r2SCAN predicts that FeB-type HfSi (remark: not checked against measurements) has a PDOS_Hf-s(E_F)/ΣPDOS(E_F) of 1 %, a Hf-p fraction of the projected DOS at the Fermi energy of 2 %, a Hf d-state weight in the summed PDOS at E_F of 77 %, a PDOS_Si-s(E_F)/ΣPDOS(E_F) of 1 %, a Si-p fraction of the projected DOS at the Fermi energy of 15 % and a Si d-state weight in the summed PDOS at E_F of 3 %. r2SCAN predicts that hcp Re (P63/mmc) (remark: not checked against measurements; the lattice has imaginary phonons at 295 K in one or more functionals) has a PDOS_Re-s(E_F)/ΣPDOS(E_F) of 5 %, a Re-p fraction of the projected DOS at the Fermi energy of 7 % and a Re d-state weight in the summed PDOS at E_F of 88 %.